Simulation summary

rhombohedral YKTe₂ [#166] was studied in r2SCAN meta-GGA, where its static k value equals 11.6.
tetragonal CdS [#136] was studied in GGA-PBEsol (remark: doubtful), where its static k value equals 9.1. When CdS (P63mc) is measured, the static permittivity is 9.5 (298 K).
Within r2SCAN+D3(BJ)-ATM, orthorhombic BiAuNaRb [#40] (remark: doubtful) is found to have a static k value of 16.4.
Within r2SCAN+D3(BJ)-ATM, trigonal Ti₂HfSiC₄ [#156] (under biaxial strain of -0.8% in the (0001) plane) (remark: doubtful) is found to have a static k value of 22.3.
Within GGA-PBEsol, NaLaLi2Cl6 [R3] is found to have a static k value of 9.0.
Within r2SCAN meta-GGA, cubic TiCu₃LiTe₄ [#215] (under biaxial strain of +3% in the (111) plane) is found to have a static k value of 9.7.
Within GGA-PBEsol, double perovskite NbAlSr₂O₆ (ε_[111] = +3%, uniaxial) is found to have a static k value of 31.9. Experimentally, unstrained NbAlSr2O6 (Fm-3m) has a static permittivity of 19 (ceramic, at 8.3 GHz, sintered in oxygen).
Within r2SCAN+D3(BJ)-ATM, scheelite-type LuVO4 [I41/a] is found to have a static k value of 15.7.
trigonal SnCdSeO₆ [#149] was studied in DFT-LDA, where its static k value equals 12.2.
Within GGA-PBEsol, tetragonal BiBaO₂Cl [#107] is found to have a static k value of 17.7.
Within r2SCAN meta-GGA, tetragonal LuFr₃F₆ [#87] is found to have a static k value of 10.4.
orthorhombic ScNaH₄ [#63] was studied in GAM, where its static k value equals 11.3.
Within r2SCAN meta-GGA, cubic AlNaRb₂H₆ [#225] is found to have a static k value of 7.4.
monoclinic NbTaIn₂O₈ [#3] (under biaxial strain of -0.75% in the (010) plane) was studied in r2SCAN meta-GGA, where its static k value equals 17.9.
Within r2SCAN meta-GGA, Cu2GaBS4 [I-4] is found to have a static k value of 9.5.
rhombohedral YMg₂SbO₆ [#148] (constrained to the Mg₂BiSbO₆ lattice) was studied in r2SCAN meta-GGA, where its static k value equals 12.6.
Within r2SCAN meta-GGA, cubic Zn₃BeS₄ [#215] (ε_[001] = +0.8%, uniaxial) is found to have a static k value of 8.3.
rhombohedral BeCs₄As₂ [#166] was studied in r2SCAN+D3(BJ)-ATM, where its static k value equals 8.4.
orthorhombic AlNa₃As₂ [#72] was studied in GGA-PBEsol (remark: doubtful), where its static k value equals 17.1.
Within GGA-PBEsol, orthorhombic TlNa₂Cl₃ [#71] is found to have a static k value of 15.0.
Within r2SCAN+D3(BJ), MgO2 [Pa-3] is found to have a static k value of 6.2.
Within GGA-PBEsol, monoclinic Na₃KH₂O₂Cl₂ [#6] is found to have a static k value of 8.3.
Within r2SCAN+D3(BJ)-ATM, Lu2ZnTiO6 [R-3] is found to have a static k value of 34.1.
cubic Sc₆Ca₄O₁₃ [#217] was studied in GGA-PBEsol, where its static k value equals 7.0.
Within GGA-PBEsol, monoclinic CdRbClBr₂ [#11] (under biaxial strain of -1.5% in the (001) plane) is found to have a static k value of 8.0.
Within r2SCAN meta-GGA, trigonal PdK₂F₆ [#164] is found to have a static k value of 6.1.
orthorhombic RbCN [#59] (constrained to the KCN lattice) was studied in r2SCAN meta-GGA, where its static k value equals 3.6.
wurtzite-derived Zn₂PN₃ (under biaxial strain of +1% in the (010) plane) was studied in GGA-PBEsol, where its static k value equals 11.1.
monoclinic ScGaLi₂O₄ [#10] was studied in GGA-PBEsol, where its static k value equals 21.3.
Within r2SCAN meta-GGA, tetragonal ScCuCl₄ [#82] (constrained to the CuInCl₄ lattice) is found to have a static k value of 5.1.
trigonal Sr₃As₂ [#164] was studied in GGA-PBEsol (remark: doubtful), where its static k value equals 17.7.
Within r2SCAN meta-GGA, LN-type SnZnO₃ (ε_[11̄00] = +4.5%, uniaxial) is found to have a static k value of 17.5.